Simulation summary

| compound | space group | case | functional | result |
|---|---|---|---|---|
| orthorhombic ZnRbBr$_3$ | Cmc2$_1$ | start: r²SCAN | G0W0@r2SCAN | lowest direct QP gap from one-shot GW starting from r2SCAN 6.16 eV; offset of the smallest direct gap above the band gap in G0W0 starting from r2SCAN 0.00 eV |
| rhombohedral Ni$_8$MnSc$_3$ | R3m | - | phonons alone in PBEsol, with the spins held in order, at 300 K | electron MFP for e-ph scattering ℓ$_e$-ph(300 K) 5.8 nm; ρ$_{ph}$(300 K) 31.39 μΩ cm |